formula, space group, case, functional, remark, result
Cu2 Fe1 Rh1(100), "I-4m2, No. 119", film 7.3 angstroms in thickness, HSEsol, doubtful: it includes the strain energy of another functional's geometry, surface formation energy 2.09 J m-2
In2 Zr1(001), "I41/amd, No. 141", film 20.3 angstroms in thickness, HSE06, doubtful: it includes the strain energy of another functional's geometry, surface formation energy 1.13 J m-2
LuPd2Si, Pnma, "(100) surface, 10.7 Å film", PBEsol, -, workfunction 4.61 eV
C4 Nb1 Ta6 V1, "P3m1, No. 156", "neutral vanadium self-interstitial, periodic cell with 48 atoms", MS1, -, calculated highest occupied to lowest unoccupied eigenvalue gap 0.000 eV
Pt3 Sn2, "Pnma, No. 62", -, r2SCAN, -, formation enthalpy -0.44 eV/atom
Al1 Ca1 Ga2, "Pnma, No. 62", -, r2SCAN, -, N(E) within ~0.4 eV of EF 0.269 states/eV per atom
Al4 Eu1 Rh1 Si2, "P4/mmm, No. 123", "iridium-for-rhodium substitution (Ir_Rh), substituted fraction x = 1/4", HSE06, doubtful: it includes the strain energy of another functional's geometry, energy of substitution -0.03 eV
1T-titanium(IV) sulfide, -, "antimony-for-titanium substitution (Sb_Ti), substituted fraction x = 1/9", r²SCAN+rVV10, -, energy of substitution 4.27 eV
Ni1 Pd2 Zn3, "P4/mmm, No. 123", -, LDA, -, calculated electronic band gap 0.00 eV
Ge2 Si3 Sn1, "Cm, No. 8", -, PET-OMat-S (machine-learned potential), -, "Hill shear modulus 43.12 GPa; E_VRH 105.9 GPa; ν_VRH 0.228; empirical-model Hv 6.511 GPa; polycrystalline longitudinal sound velocity 5.487 km/s; speed of sound (shear waves, polycrystal) 3.256 km/s"
ordered Si0.5Ge0.375Sn0.125, "Cmm2, No. 35", "cobalt-for-silicon substitution (Co_Si) (next to 1 Ge, 2 Si and 1 Sn), substituted fraction x = 1/16", LDA, doubtful: it includes the strain energy of another functional's geometry, energy of substitution 1.28 eV
In3 Pd1 Ti2 Zr10, "Pmm2, No. 25", dopants on nearby sites, HSE06, -, N(E) within ~0.4 eV of EF 0.846 states/eV per atom